{"formula": "tetragonal CaBe2Ge2", "sg": "P4/nmm, tetragonal", "case": "(100) face, 3.9 Å thick", "xc": "WC", "surface formation energy [J m⁻²]": 1.2}
{"formula": "rutile GeO2", "sg": "P42/mnm", "case": "(100) surface, 6.7 Å film", "xc": "WC", "remark": "doubtful: it includes the strain energy of another functional's geometry", "surface formation energy [J m⁻²]": 1.0}
{"formula": "C54 TiSi2", "sg": "Fddd", "case": "(001) surface, 8.5 Å film", "xc": "PET-OMat-S (machine-learned potential)", "surface formation energy [J m⁻²]": 1.7}
{"formula": "orthorhombic ordered Ga0.5Al0.5N", "sg": "Pmn21, orthorhombic", "case": "(100) face, 9.5 Å thick", "xc": "PET-OMat-S (machine-learned potential)", "surface formation energy [J m⁻²]": 2.0}